Calculated properties

We ran r2SCAN+rVV10 on the reaction MoOF4 → MoOF4* (in which the surface's Si-H bond parts) on H-passivated Si(100)-2×1 with each dimer atom bonded to one H (in-plane cell area 1.18 nm²) (remark: this method missed its lab check on barriers; a higher saddle may lie on the way; a spin crossing wasn't calculated; an electron probably moves on adsorption; its electronic state is in doubt; the path was followed in a higher electronic state) and found that its activation energy Ea referenced to the adsorbed state is 1.30 eV.
We ran RPBE//r2SCAN+rVV10 on the reaction O-H* + AlEt3 → O-AlEt2* + C2H6 (first ligand exchange) on hydroxylated α-cristobalite SiO₂(101) with 4.9 single silanols per nm² (in-plane supercell area 1.63 nm²) (remark: r2SCAN+rVV10 missed its lab check on barriers) and found that its Ea (relative to the adsorbed state) is 0.41 eV, its ETS − E(separated reactants) is 0.39 eV and its reverse activation barrier measured from the adsorbed final state is 1.77 eV.